cubic boron arsenide, antisite arsenic on the boron sublattice, net magnetization 0 μB (q = +2), 1 μB (q = +1) by HISS (remark: such values missed their lab check) → relaxation energy (charge +2, from the geometry of charge +1) 0.08 eV, Huang Rhys factor (charge +2, from the geometry of charge +1) 2.4, effective phonon energy (charge +2, along the +2/+1 configuration coordinate) 34 meV, relaxation energy (charge +1, from the geometry of charge +2) 0.08 eV, Huang Rhys factor (charge +1, from the geometry of charge +2) 2.5, effective phonon energy (charge +1, along the +2/+1 configuration coordinate) 32 meV
HfZrO4 [Pc], Sc on Hf's site next to a vacancy of O, on the O site with 2 Hf + 1 Zr neighbours at a mean 2.11 Å, net spin 0 μB at charge +1 and 1 μB at charge 0 by DD-r2SCAN (remark: such values missed their lab check) → relaxation energy (charge +1, from the geometry of charge 0) 1.16 eV, Huang Rhys factor (charge +1, from the geometry of charge 0) 32, effective phonon energy (charge +1, along the +1/0 configuration coordinate) 30 meV, relaxation energy (charge 0, from the geometry of charge +1) 1.12 eV, Huang Rhys factor (charge 0, from the geometry of charge +1) 31, effective phonon energy (charge 0, along the +1/0 configuration coordinate) 30 meV
theta-Al2O3 [C2/m], vacancy of O, on the O site with 3 Al neighbours at a mean 1.83 Å, net spin 1 μB at charge +1 and 0 μB at charge 0, in a metastable form at charge 0 by DD-r2SCAN (remark: one charge is never the lowest (negative U); such values missed their lab check) → relaxation energy (charge +1, from the geometry of charge 0) 1.70 eV, Huang Rhys factor (charge +1, from the geometry of charge 0) 31, effective phonon energy (charge +1, along the +1/0 configuration coordinate) 48 meV, relaxation energy (charge 0, from the geometry of charge +1) 1.61 eV, Huang Rhys factor (charge 0, from the geometry of charge +1) 29, effective phonon energy (charge 0, along the +1/0 configuration coordinate) 49 meV
β-silicon nitride, aluminum–carbon complex (Al_Si–C_Si), spin magnetic moments of 1 and 0 μB in charge states 0 and -1, respectively, metastable in charge state 0 by r2SCAN (remark: from an extrapolated curve; such values missed their lab check) → relaxation energy (charge 0, from the geometry of charge -1) 0.61 eV, Huang Rhys factor (charge 0, from the geometry of charge -1) 9.3
zinc-blende SiGe, vacancy–oxygen complex (V_Ge–O_i), atomically ordered alloy, net magnetization 1 μB/cell (q = -1), 0 μB/cell (q = -2) by r2SCAN (remark: the same atoms are lower as another defect; such values missed their lab check) → relaxation energy (charge -1, from the geometry of charge -2) 0.12 eV, Huang Rhys factor (charge -1, from the geometry of charge -2) 8.6, effective phonon energy (charge -1, along the -1/-2 configuration coordinate) 14 meV, relaxation energy (charge -2, from the geometry of charge -1) 0.13 eV, Huang Rhys factor (charge -2, from the geometry of charge -1) 8.9, effective phonon energy (charge -2, along the -1/-2 configuration coordinate) 15 meV
monoclinic hafnium oxide [P2_1/c], strontium–vacancy complex (Sr_Hf–V_O), on O bonded to 3 Hf at 2.08 Å on average, magnetization 0 μB per cell at charge +2 and 1 μB per cell at charge +1, not the lowest-energy form at charge +2 by HSE06 (remark: may be a broken-symmetry spin state; one charge is never the lowest (negative U); such values missed their lab check) → relaxation energy (charge +1, from the geometry of charge +2) 1.25 eV
monoclinic ZrO2 [P21/c], Cl on O's site, on the O site with 3 Zr neighbours at a mean 2.09 Å, net spin 1 μB at charge +2 and 0 μB at charge +1 by HSE06 (remark: one charge is never the lowest (negative U); from an extrapolated curve; such values missed their lab check) → relaxation energy (charge +2, from the geometry of charge +1) 1.20 eV, Huang Rhys factor (charge +2, from the geometry of charge +1) 37
wurtzite AlN [P63mc], interstitial N, net spin 1 μB at charge 0 and 0 μB at charge -1 by HSE06 (remark: such values missed their lab check) → relaxation energy (charge 0, from the geometry of charge -1) 1.27 eV, Huang Rhys factor (charge 0, from the geometry of charge -1) 29, effective phonon energy (charge 0, along the 0/-1 configuration coordinate) 39 meV, relaxation energy (charge -1, from the geometry of charge 0) 1.27 eV, Huang Rhys factor (charge -1, from the geometry of charge 0) 19, effective phonon energy (charge -1, along the 0/-1 configuration coordinate) 61 meV
silicon, carbon–sulfur complex (C_Si–S_Si), net magnetization 1 μB (q = +1), 0 μB (q = 0) by DD-r2SCAN (remark: such values missed their lab check) → relaxation energy (charge +1, from the geometry of charge 0) 0.11 eV, Huang Rhys factor (charge +1, from the geometry of charge 0) 2.9, effective phonon energy (charge +1, along the +1/0 configuration coordinate) 36 meV, relaxation energy (charge 0, from the geometry of charge +1) 0.11 eV, Huang Rhys factor (charge 0, from the geometry of charge +1) 2.9, effective phonon energy (charge 0, along the +1/0 configuration coordinate) 39 meV
gallium phosphide, phosphorus-site chlorine, net magnetization 1 μB (q = +1), 0 μB (q = 0) by DD-r2SCAN (remark: one charge is never the lowest (negative U); from an extrapolated curve; such values missed their lab check) → relaxation energy (charge +1, from the geometry of charge 0) 1.41 eV
zinc-blende ZnS [F-43m], vacancy of Zn, net spin 1 μB at charge -1 and 0 μB at charge -2 by HSE06 (remark: one charge is never the lowest (negative U); such values missed their lab check) → relaxation energy (charge -1, from the geometry of charge -2) 0.26 eV, Huang Rhys factor (charge -1, from the geometry of charge -2) 14, effective phonon energy (charge -1, along the -1/-2 configuration coordinate) 15 meV, relaxation energy (charge -2, from the geometry of charge -1) 0.40 eV, Huang Rhys factor (charge -2, from the geometry of charge -1) 20, effective phonon energy (charge -2, along the -1/-2 configuration coordinate) 18 meV
CaF2 [Fm-3m], interstitial H, net spin 0 μB at charge +1 and 1 μB at charge 0 by HISS (remark: one charge is never the lowest (negative U); from an extrapolated curve; such values missed their lab check) → relaxation energy (charge 0, from the geometry of charge +1) 7.15 eV
3C-silicon carbide [F-43m], silicon-site copper, net magnetization 3 μB (q = 0), 2 μB (q = -1) by HSE06 (remark: the spin is unsure; such values missed their lab check) → relaxation energy (charge 0, from the geometry of charge -1) 0.26 eV, Huang Rhys factor (charge 0, from the geometry of charge -1) 4.7, effective phonon energy (charge 0, along the 0/-1 configuration coordinate) 46 meV, relaxation energy (charge -1, from the geometry of charge 0) 0.26 eV, Huang Rhys factor (charge -1, from the geometry of charge 0) 4.5, effective phonon energy (charge -1, along the 0/-1 configuration coordinate) 47 meV
hexagonal lanthanum oxide [P-3m1], lanthanum-site vanadium, spin magnetic moments of 3 and 4 μB in charge states -1 and -2, respectively, metastable in charge state -1 by DD-r2SCAN (remark: it has rearranged away from the named sites; such values missed their lab check) → relaxation energy (charge -1, from the geometry of charge -2) 1.23 eV, Huang Rhys factor (charge -1, from the geometry of charge -2) 37, effective phonon energy (charge -1, along the -1/-2 configuration coordinate) 29 meV, relaxation energy (charge -2, from the geometry of charge -1) 1.11 eV, Huang Rhys factor (charge -2, from the geometry of charge -1) 32, effective phonon energy (charge -2, along the -1/-2 configuration coordinate) 30 meV
beta-Ga2O3 [C2/m], Ca on Ga's site next to a vacancy of Ga, on the Ga site with 4 O neighbours at a mean 1.84 Å and the Ga site with 4 O neighbours at a mean 1.84 Å, net spin 3 μB at charge +3 and 4 μB at charge +2 by r2SCAN (remark: it has rearranged away from the named sites; the same atoms are lower as another defect; the spin is unsure; one charge is never the lowest (negative U); one charge would lose its carrier to a band; from an extrapolated curve; such values missed their lab check) → relaxation energy (charge +3, from the geometry of charge +2) 3.79 eV, relaxation energy (charge +2, from the geometry of charge +3) 3.71 eV
tetragonal rutile tin dioxide, tin-site calcium, net magnetization 3 μB (q = +1), 2 μB (q = 0) by DD-r2SCAN (remark: the spin is unsure; from an extrapolated curve; such values missed their lab check) → relaxation energy (charge +1, from the geometry of charge 0) 1.18 eV, Huang Rhys factor (charge +1, from the geometry of charge 0) 35
alpha-quartz GeO2 [P3121], B on Ge's site, net spin 2 μB at charge +1 and 1 μB at charge 0, in a metastable form at charge 0 by r2SCAN (remark: the same atoms are lower as another defect; from an extrapolated curve; such values missed their lab check) → relaxation energy (charge +1, from the geometry of charge 0) 0.76 eV, Huang Rhys factor (charge +1, from the geometry of charge 0) 30
Al4Sb3As [P-43m], Sn on As's site, an ordered alloy by HSE06 (remark: unreliable, as a larger cell changes the relaxation energy greatly; not checked against measurements) → relaxation energy (electron capture at charge 0) 0.18 eV, mean phonon energy (electron capture at charge 0) 32 meV
tetragonal strontium titanate [I4/mcm], titanium-site mercury, spin magnetic moments of 0 and 1 μB in charge states 0 and -1, respectively, metastable in charge state 0 by HISS (remark: one charge is never the lowest (negative U); depends on the cell's size; may include a distortion of the host itself; such values missed their lab check) → relaxation energy (charge 0, from the geometry of charge -1) 1.23 eV, Huang Rhys factor (charge 0, from the geometry of charge -1) 30, effective phonon energy (charge 0, along the 0/-1 configuration coordinate) 34 meV, relaxation energy (charge -1, from the geometry of charge 0) 1.41 eV, Huang Rhys factor (charge -1, from the geometry of charge 0) 34, effective phonon energy (charge -1, along the 0/-1 configuration coordinate) 36 meV
magnesium oxide, magnesium-site mercury, net magnetization 1 μB (q = +1), 0 μB (q = 0) by HSE06 (remark: such values missed their lab check) → relaxation energy (charge +1, from the geometry of charge 0) 0.98 eV, Huang Rhys factor (charge +1, from the geometry of charge 0) 14, effective phonon energy (charge +1, along the +1/0 configuration coordinate) 58 meV, relaxation energy (charge 0, from the geometry of charge +1) 1.13 eV, Huang Rhys factor (charge 0, from the geometry of charge +1) 16, effective phonon energy (charge 0, along the +1/0 configuration coordinate) 63 meV